Calculated properties

r2SCAN+D3(BJ) gives trigonal PbTiBr6 (P312) a formation energy per atom of -1.42 eV/atom.
DFT-PBE predicts that rhombohedral Li2GeTeO6 (R3) (-1.5% (11-20) biaxial strain) has a conduction-band effective mass of 0.56 mₑ.
PBE+D3(BJ) predicts that Hf2S3Se (P3m1) (+1.5% biaxial strain in the (0001) plane) has a conduction-band effective mass of 0.63 mₑ.
HSE06@PBE predicts that orthorhombic Ba2YTaF12 (C222) (uniaxial [010] strain of +2%) has a calculated lowest direct band-gap energy E_dir of 7.316 eV.
PBE+D3(BJ) gives WZ InP (remark: doubtful) a mean high-frequency relative permittivity of 11.40. When InP (cubic, F-43m) is measured, the electronic permittivity is 9.6.
DFT-PBEsol predicts that monoclinic Pb3ZrTi2O9 (Cm) (+1% (001) biaxial strain) has a reciprocal of the direction-averaged inverse hole effective mass of 0.554 mₑ, an E(ε) − E(0) of 1.446 meV/atom and a mean biaxial stress (tension positive) of 2.067 GPa.
optB88-vdW gives orthorhombic MoGeSi (Cmmm) (uniaxial [001] strain of +2.4%) (remark: doubtful) a density of states within about 0.2 eV of the Fermi energy of 0.139 states/eV per atom.
MS2 predicts that orthorhombic Ta3TiC4 (Cmmm) has an atomic volume of 10.8 Å³ per atom.